Pt4Co4Ge in I4/mmm | SevenNet-0 (machine-learned potential) (remark: without LO-TO splitting) | highest optical phonon frequency at Γ: 192 cm⁻¹
ClLiO<sub>2</sub> in Cmcm | DFT (LDA) (remark: doubtful: it relaxed to a cell whose proportions differ from the given one's by over 8%; without LO-TO splitting) | highest optical phonon frequency at Γ: 786 cm⁻¹
Li<sub>2</sub>Se<sub>2</sub>SiTe<sub>2</sub>Zn in C2 | PET-OMAD-S+D3(BJ) (machine-learned potential) (remark: without LO-TO splitting) | highest optical phonon frequency at Γ: 438 cm⁻¹
potassium lithium antimonide (K<sub>2</sub>LiSb) in Cmcm | optPBE-vdW (remark: without LO-TO splitting) | highest optical phonon frequency at Γ: 445 cm⁻¹
Hg<sub>2</sub>Mg<sub>3</sub>Se<sub>2</sub>Te<sub>3</sub> in Imm2 | DFT-r2SCAN (remark: without LO-TO splitting) | highest optical phonon frequency at Γ: 292 cm⁻¹
Cu<sub>4</sub>Pb<sub>4</sub>SSe<sub>4</sub>Te in P-1 | MACE-MPA-0 (machine-learned potential) (remark: without LO-TO splitting) | highest optical phonon frequency at Γ: 180 cm⁻¹
cadmium gallium lead arsenide (CdGa<sub>2</sub>PbAs<sub>4</sub>) in I-42m | DFT-PBEsol (remark: without LO-TO splitting) | highest optical phonon frequency at Γ: 240 cm⁻¹
C<sub>4</sub>SiTa<sub>2</sub>V in P3m1 | DFT-PBEsol (remark: without LO-TO splitting) | highest optical phonon frequency at Γ: 739 cm⁻¹